DFT results

rev-vdW-DF2 predicts that the reaction Ru(Me-amd)2(CO)2* → Ru(CH3NC(CH3)NCH2)(Me-amd)(CO)2* + H* on Ru(10-15) (Me-amd: N,N'-dimethylacetamidinate) (remark: DFT didn't follow the whole path) has a C-H bond length in the transition state (breaking bond) of 1.58 Å, an imaginary frequency of the transition state (magnitude, rigid slab) of 950 1/cm, a net Bader charge of the adsorbate at the transition state of -1.37 e and an E_ZPE(TS) − E_ZPE(IS) of -0.20 eV.
rev-vdW-DF2 predicts that c-[CCHCHCHCHCH]* + O* → c-[CCCHCHCHCH]* + OH* on Mo(321) has a C-H bond length in the transition state (breaking bond) of 1.59 Å, a H-O bond length in the transition state (forming bond) of 1.27 Å, an imaginary frequency of the transition state (magnitude, rigid slab) of 1530 1/cm, a net Bader charge of the adsorbate at the transition state of -2.27 e and an E_ZPE(TS) − E_ZPE(IS) of -0.12 eV.
rev-vdW-DF2 gives the reaction cyclo[C(CH3)CH2CH2CHCH]* → MeCpH* + H* on Rh(211) (MeCpH: 1-methylcyclopentadiene) a C-H bond length in the transition state (breaking bond) of 1.46 Å, an imaginary frequency of the transition state (magnitude, rigid slab) of 782 1/cm, a net Bader charge of the adsorbate at the transition state of -0.02 e and an E_ZPE(TS) − E_ZPE(IS) of -0.13 eV.
rev-vdW-DF2 gives CNC(CH3)NCHO* dissociation to CNC(CH3)NCO* + H* at the (111) surface of iridium a C-H bond length in the transition state (breaking bond) of 1.26 Å, an imaginary frequency of the transition state (magnitude, rigid slab) of 39 1/cm, a net Bader charge of the adsorbate at the transition state of -0.52 e and an E_ZPE(TS) − E_ZPE(IS) of -0.12 eV.
rev-vdW-DF2 gives the CH3C_ads → CH2C_ads + H_ads step on the Ru/Si-terminated surface of CsCl-type RuSi(110) a C-H bond length in the transition state (breaking bond) of 1.80 Å, an imaginary frequency of the transition state (magnitude, rigid slab) of 530 1/cm, a net Bader charge of the adsorbate at the transition state of -1.03 e and an E_ZPE(TS) − E_ZPE(IS) of -0.12 eV.
rev-vdW-DF2 gives the reaction Ta(Cp)* → Ta(cyclo[CCHCHCHCH])* + H* on Al-terminated Al3Ta(110) a C-H bond length in the transition state (breaking bond) of 1.58 Å, an imaginary frequency of the transition state (magnitude, rigid slab) of 1323 1/cm, a net Bader charge of the adsorbate at the transition state of -1.17 e and an E_ZPE(TS) − E_ZPE(IS) of -0.21 eV.
rev-vdW-DF2 predicts that CH3CHCH* dissociation to CH3CCH* + H* at the (0001) surface of cobalt has a C-H bond length in the transition state (breaking bond) of 1.25 Å, an imaginary frequency of the transition state (magnitude, rigid slab) of 57 1/cm, a net Bader charge of the adsorbate at the transition state of -0.62 e and an E_ZPE(TS) − E_ZPE(IS) of -0.08 eV.
rev-vdW-DF2 predicts that the reaction Ni(acac)* + O* → Ni(CH3C(O)CHC(CH2)O)* + OH* on Ni(111) (acac: acetylacetonate) (remark: the barrier may be too low, as DFT didn't follow the whole path) has a C-H bond length in the transition state (breaking bond) of 1.49 Å, a H-O bond length in the transition state (forming bond) of 1.14 Å, an imaginary frequency of the transition state (magnitude, rigid slab) of 790 1/cm, a net Bader charge of the adsorbate at the transition state of -0.90 e and an E_ZPE(TS) − E_ZPE(IS) of -0.17 eV.
rev-vdW-DF2 gives the dissociation of CH3C(CH)N* into CH2C(CH)N* and H* on Si-terminated hexagonal MoSi2(10-11) a C-H bond length in the transition state (breaking bond) of 1.73 Å, an imaginary frequency of the transition state (magnitude, rigid slab) of 762 1/cm, a net Bader charge of the adsorbate at the transition state of -2.38 e and an E_ZPE(TS) − E_ZPE(IS) of -0.15 eV.
rev-vdW-DF2 predicts that the surface reaction CHNH_ads → CNH_ads + H_ads on HfN(100), Hf/N termination has a C-H bond length in the transition state (breaking bond) of 1.67 Å, an imaginary frequency of the transition state (magnitude, rigid slab) of 648 1/cm, a net Bader charge of the adsorbate at the transition state of -1.32 e and an E_ZPE(TS) − E_ZPE(IS) of -0.16 eV.